Mg2Ag5Ga3 (C2/c) by r2SCAN -> formation enthalpy -0.07 eV/atom
hexagonal BiZr4Te3 (P-6m2) by r2SCAN+D4 -> crystal density 8.08 g cm⁻³, energy above the convex hull of competing phases 43 meV/atom, DOS(E_F) 0.51 per eV per atom
scheelite-type BaWO4 (I41/a) by r2SCAN -> crystal density 6.33 g cm⁻³, energy above the convex hull of competing phases -91 meV/atom, E_coh 6.44 eV/atom; vs observed: density 6.4 g/cm³ (tetragonal)
orthorhombic Ba3O (Cmme) by r2SCAN (remark: the magnetic order is undecided) -> magnetic moment per atom 0.12 Bohr magnetons per atom
Cs3ZnBr5 (I4/mcm), (101) surface by r2SCAN+rVV10 -> surface energy γ 0.24 J/m2
cubic ordered Mg0.25Cd0.75S (P-43m), point defect As_S by r2SCAN+rVV10, against HSE06's band edges -> donor depth below E_c 2.07 eV, acceptor level position above E_v 1.29 eV, energy separation between the deepest defect level and the nearest band edge 1.29 eV
monoclinic TaS5 (P21/m) by r2SCAN+rVV10 -> barrier height for layer gliding 4.60 meV Å⁻², barrier height for layer gliding (at the higher-barrier gap where there are two) 4.60 meV Å⁻²
stannite Cu2ZnSiS4 (I-42m) by r2SCAN -> crystal density 4.05 g cm⁻³, energy above the convex hull of competing phases -12 meV/atom, E_coh 3.89 eV/atom; vs observed: Cu2ZnSiS4 (orthorhombic wurtz-stannite, Pmn21): density 3.97 g/cm³ (calculated from X-ray cell)